* Gd2VO5 in C2/c: r²SCAN+U heat of formation -3.33 eV/atom
* Sr2LaTaO6 in P21: derived from the RPA on formation and cohesion (on r²SCAN's orbitals) ΔE_f per O atom (RPA) -5.59 eV
* Cu3IrO5 in P-1: r²SCAN (remark: the magnetic order is undecided) magnetization M 0.00 μB/atom
* TaCoAs2 in Pnma: PBEsol magnetization M 0.00 μB/atom
* Li23PdTe12 in P-4m2, double counting: fixed, bands: r2scan, kelvin: 600: r²SCAN+DMFT at 600 K with a fixed double counting magnetic-ion PDOS normalized to the total DOS at the poorer DMFT gap edge (0 when the gap is absent or determined by a wide band) 0.00 %
* Fe3InO6 in Pc: HSE06 magnetization M 0.00 μB/atom
* YNi2Au3 in C2221: r²SCAN theoretical bandgap energy 0.00 eV
* Cu2Hg2SiSe5 in Cc: r²SCAN+rVV10 heat of formation -0.28 eV/atom
* Tl2NiGeO5 in P21/m: r²SCAN+U heat of formation -1.27 eV/atom
* Ta2Ru3 in Pnma, (015)-oriented surface: RPBE E_ad of O using RPBE -1.99 eV
* Y2NiBi4 in P4/nmm: r²SCAN+rVV10 magnetization M 0.00 μB/atom
* AgP in C2/m, no spin: r²SCAN+rVV10 mass per unit volume 6.30 g/cm^3, E_coh 3.36 eV/atom, density of states at the Fermi level 0.052 per eV per atom
* TiNb3Se6 in P6322: r²SCAN+rVV10 B_0 86 GPa
* Be4NiO5 in Pca21: r²SCAN+U maximum on-site magnetic moment 1.66 μB, saturation magnetic polarisation J_s 0.00 T, FM stabilisation energy against the most favourable competing order -52 meV per magnetic atom
* Be2As2O7 in P-1, (010)-oriented surface: PBEsol ionization potential (IP) 8.33 eV
* CrPoI in P21/m: r²SCAN+rVV10 maximum on-site magnetic moment 3.42 μB, saturation magnetic polarisation J_s 0.00 T, FM stabilisation energy against the most favourable competing order -24 meV per magnetic atom
* Nb2Se5 in P21/m: r²SCAN+rVV10 (remark: the magnetic order is undecided) magnetization M 0.13 μB/atom
* Ti17CrAl6 in Amm2: r²SCAN V/N 16.6 Å3/atom
* PrH3 in C2/m, (11-1)-oriented surface: PBEsol surface formation energy 0.72 J/m2
* BaCoRuO5 in P42/mmc: r²SCAN decomposition energy (negative if stable) 136 meV atom⁻¹
* Mn3GeB in Pm-3m: r²SCAN V/N 13.8 Å3/atom
* Ca2AlVO6 in Cc: HSE06 theoretical bandgap energy 2.72 eV
* TiRuO4 in I41/a: r²SCAN maximum on-site magnetic moment 0.99 μB, saturation magnetic polarisation J_s 0.00 T, FM stabilisation energy against the most favourable competing order -145 meV per magnetic atom
* NiPdCu2 in P4/mmm: PBEsol mass per unit volume 10.16 g/cm^3, decomposition energy (negative if stable) 69 meV atom⁻¹, density of states at the Fermi level 0.80 per eV per atom